## initially unpassivated, dimerized silicon (100) in the buckled p(2×2) structure, after adsorbing 10.2 fluorine atoms per nm², surface unit cell of 1.18 nm²
r2SCAN+rVV10 results
remark: a rebuilt layer, which a real surface needn't reach
mean Bader charge (added F bonded to 1 Si): -0.87 e
mean F-Si bond length (added F bonded to 1 Si): 1.592 Å

## Cl-decorated O vacancy near the interface of amorphous HfO2 on amorphous In3GaZn2O8, at a depth of 0.1 Å in amorphous HfO2 from interface 1
DFT-r2SCAN results
remark: one site in one model; a lower structure may be missing; not checked against measurements
passivation reaction energy (negative if exothermic) exchanging atoms with Cl2 molecules (Fermi level at mid-gap of amorphous In3GaZn2O8): -0.19 eV
passivation reaction energy (negative if exothermic) from HCl, releasing 1/2 H2 (Fermi level at mid-gap of amorphous In3GaZn2O8): 0.78 eV

## gas-phase dissociative ionization e⁻ + InH2(SMe) → InH2 + SMe⁺ + 2 e⁻
r2SCAN-D4//ωB97X-D3(BJ) results
remark: not checked against measurements
thermochemical threshold energy at 0 K: 12.07 eV

## SiF2I(ads) → SiF2(ads) + I(ads) on Si-terminated NbSi2(10-12)
harmonic transition-state theory on r2SCAN+rVV10//rev-vdW-DF2 results
remark: the same calculation in rev-vdW-DF2 missed its lab check on barriers
log10 of the forward rate constant in s⁻¹ (200 °C): 11.4
log10 of the forward rate constant in s⁻¹ (300 °C): 11.7
log10 of the forward rate constant in s⁻¹ (400 °C): 11.8
log10 of the backward rate constant in s⁻¹ (300 °C, per site at unit coverages): 7.6